Calculated properties

[SevenNet-l3i5 (machine-learned potential)] Tl2LaRbBr6 [R3, #146]: formation energy = -1.62 eV/atom